DFT results

## Ba6N2BiAs [Fm-3m]
r2SCAN results
remark: doubtful: the cell and its end members may not have kept one structure
E_mix (ref. Ba3NBi and Ba3NAs, both Pm-3m): 5.814 meV/atom